Compound, Case, Functional, Remark, Smallest bond length d(O–Hf) [Å], Maximum O–Hf bond length [Å], Surface–adsorbate O–Hf bond length [Å]
hydroxylated monoclinic HfO2 (-111) facet with 2.3 terminal OH and 2.3 μ-OH groups per nm², "surface O atom (bonded to 3 Hf, and to Hf of the adsorbate; 1.2 Å below the adsorbate-free surface's top heavy atom) beside the adsorbed product of the step O-H* + Hf(MeCp)2Me(OMe) → O-Hf(MeCp)Me(OMe)* + MeCpH, adsorption density 0.76 nm⁻²", r²SCAN+rVV10, the product may have lower forms, 2.19, 2.29, 2.16